ordered Na0.5Li0.5BO2 (#7) by SevenNet-l3i5 (machine-learned potential) (remark: doubtful: the cell and its end members may not have kept one structure) => mixing energy relative to LiBO2 and NaBO2 in the P21/c structure 28.02 meV atom⁻¹